[LDA] (11-20) Li4SrCTe surface in R3m, no. 160, slab thickness = 8.5 Å (remark: doubtful: the cells may differ in a second way, such as a distortion that only some of them made, so their differences needn't come from the stated change): electron affinity χ = 2.30 eV
[r2SCAN] SnPt2S6, sheet: electron affinity χ = 4.70 eV
[HSE06@PBE] alpha-mercurous molybdate in C2/c, no. 15, nanosheet, 1L nanosheet: electron affinity χ = 4.13 eV
[PBEsol] (001) orthorhombic KO4Cl surface, slab thickness = 10.9 Å: electron affinity χ = 1.75 eV
[PBEsol] (110) zinc-blende Si0.5Ge0.5 surface in F-43m, no. 216, slab thickness 9.8 Å, H-passivated: electron affinity χ = 3.51 eV
[HSEsol] (0001) β-tin nitride surface, slab thickness = 8.6 Å: electron affinity χ = 5.54 eV
[PBE] (010) brannerite-type cadmium metavanadate surface in C2/m, no. 12, slab thickness = 5.3 Å: electron affinity χ = 4.87 eV
[r2SCAN+D3(BJ)] indium oxide (In2O3) in C2/m, no. 12, (100) surface plane, slab thickness = 6.4 Å: electron affinity χ = 5.26 eV; vs experiment: In2O3 (Ia-3): electron affinity 4.5 eV
[PBEsol] zinc germanium nitride (ZnGeN2) in P21/c, no. 14, (010) surface plane, slab thickness = 15.9 Å: electron affinity χ = 4.35 eV
[PBEsol] (010) Cd2MgSeTe2 surface in Cm, no. 8, slab thickness = 4.5 Å: electron affinity χ = 3.45 eV
[PBE+D3] Ga2SeS in P3m1, sheet, 3 layers (remark: doubtful): electron affinity χ = 4.28 eV
[HSE06@PBE] Janus SnSSe in P3m1, no. 156, nanosheet, 5-layer (remark: doubtful): electron affinity χ = 5.93 eV
[LDA] (100) TiCs2BrICl4 surface in I4mm, no. 107, slab thickness = 7.4 Å: electron affinity χ = 4.93 eV
[PBEsol] Al5GaTe3Se3, sheet (remark: doubtful): electron affinity χ = 3.62 eV
[r2SCAN] magnesium plumbide (Mg2Pb), slab cut parallel to the (110) plane, t ≈ 10 Å, outermost Pb atoms replaced with Si: electron affinity χ = 3.33 eV
[PBEsol] fergusonite YNbO4 in C2/c, (010) surface, 5.5 Å film: electron affinity χ = 3.06 eV
[r2SCAN+D3(BJ)] γ-TeO2 in P212121, (001) surface, 17.6 Å film: electron affinity χ = 3.90 eV
[PBEsol] (11-20) Hf2AgN3 surface in R-3m, no. 166, slab thickness = 6.5 Å: electron affinity χ = 2.73 eV
[r2SCAN+rVV10] 3R-molybdenum disulfide in R3m, no. 160, nanosheet, 2-layer (remark: doubtful): electron affinity χ = 4.46 eV; vs experiment: MoS2 (P63/mmc): electron affinity 4 eV
[PBEsol] (10-11) ilmenite zinc metastannate surface, slab thickness = 8.8 Å: electron affinity χ = 5.70 eV
[HSE06] (010) ordered Hf0.5Ti0.5O2 surface in Pc, no. 7, slab thickness = 14.2 Å: electron affinity χ = 4.27 eV
[r2SCAN] Ga2BAs3 in Imm2, (100) surface, 7.6 Å film: electron affinity χ = 4.35 eV
[optB88-vdW] (110) ordered K0.5Na0.5H surface in P4/mmm, no. 123, slab thickness = 10.3 Å: electron affinity χ = 0.86 eV
[PBEsol+D3(BJ)] (110) beta-silicon carbide surface, slab thickness 9.3 Å, H-passivated: electron affinity χ = 3.16 eV